DFT results

With DFT (r2SCAN), we obtain for the (102) surface of Ta5W3 (space group P4/mmm) a surface energy γ of 3.20 J/m2.
Calculations on a (110)-oriented surface of CsKSnBi (space group Pbcm) with r2SCAN+rVV10 yield a surface energy γ of 0.31 J/m2.
Calculations on a (01-1)-oriented surface of Cu2ZrCl6 (space group P1) with r2SCAN+D4 yield a surface energy γ of 0.11 J/m2.
With DFT (r2SCAN), we obtain for the (103) surface of Hg2GeSiP4 (space group I-4) (remark: may be polar) a surface energy γ of 0.73 J/m2.
With DFT (r2SCAN), we obtain for the (100) surface of Zr4MnCu (space group P4/mcc) a surface energy γ of 1.73 J/m2.
With DFT (r2SCAN), we obtain for a (112)-oriented surface of α-ThSi2-type strontium disilicide a surface energy γ of 0.62 J/m2.
With DFT (r2SCAN), we obtain for a (102)-oriented surface of InGaBi2 (space group I-42d) a surface energy γ of 0.36 J/m2.
Calculations on the (101) surface of Ti5VC3 (space group C2/m) with DFT (r2SCAN) yield a surface energy γ of 2.08 J/m2.
With DFT (r2SCAN), we obtain for the (221) surface of Zr2MoSi2 (space group P4/mbm) a surface energy γ of 2.31 J/m2.
Calculations on a (130)-oriented surface of MgTa2N4 (space group Cmcm) with DFT (r2SCAN) yield a surface energy γ of 1.49 J/m2.
Calculations on a (021)-oriented surface of ZrS5 (space group Cmcm) with r2SCAN+D4 (remark: perhaps lowered by a distortion) yield a surface energy γ of 0.15 J/m2.
Calculations on a (10-11)-oriented surface of 1T-silicon ditelluride with vdW-DF3-opt2 yield a surface energy γ of 0.34 J/m2.
Calculations on a (01-15)-oriented surface of Hf4CN3 (space group R-3m) with DFT (r2SCAN) yield a surface energy γ of 1.99 J/m2.
With r2SCAN+rVV10, we obtain for a (015)-oriented surface of Li8As2Se (space group Immm) a surface energy γ of 0.59 J/m2.
Calculations on a (013)-oriented surface of TaNiSi (space group Pnma) (spin-restricted) with DFT (r2SCAN) yield a surface energy γ of 2.66 J/m2.
Calculations on a (10-13)-oriented surface of Bi2Se (space group P-3m1) with r2SCAN+rVV10 yield a surface energy γ of 0.36 J/m2.